crystal & space group & case & theory & result \\
\hline
FePtNi2 & C2/m & - & EAM (force field) & shear modulus (VRH average) 58.28 GPa; aggregate Young's modulus Y (VRH) 158.5 GPa; Poisson's ratio (Hill) 0.360; aggregate compressional wave velocity VP 4.495 km s⁻¹; aggregate shear-wave velocity VS 2.104 km s⁻¹; Debye characteristic temperature from elastic data 311.4 K \\
ZrTi2N3 & P-3m1 & -1.5% uniaxial strain along [0001] & rev-vdW-DF2 & average volume per atom 10 Å³ per atom \\
SnS2 & - & two-dimensional (2D) nanosheet, +2% biaxial strain in its plane & LDA & hole effective mass (harmonic mean over directions) 0.472 m_0 \\
trigonal WSiC2 & P3m1 & P3m1 order with 38% unlike pairs & r2SCAN & average volume per atom 12 Å³ per atom \\